Within HSE06 hybrid DFT, W_Ga + H near the interface of amorphous HfO2 on amorphous InGa3Zn2O8 (1.5 Å into the amorphous InGa3Zn2O8 from interface 1) (remark: one site in one model; includes a wider rearrangement of the stack; binding against interstitial H probably comes from the glass's unlike sites, not an attraction; not checked against measurements) is found to have a binding energy versus interstitial H 4.9 Å into amorphous InGa3Zn2O8, positive if bound, E_F at the center of the a-InGa3Zn2O8 band gap of 0.45 eV.